Computed values

formula, case, theory, remark, "isotropic C-13 hyperfine coupling of the atom with the largest spin density, charge state -1 [MHz]"
carbon substituted for silicon near the interface of SiO2 with the (11-20) face of 4H-SiC, "d = 0.9 Å into 4H-SiC (interface 1), bonds to 3 C + 1 O", HSE06, one site in one model; this method missed its lab check, 108.9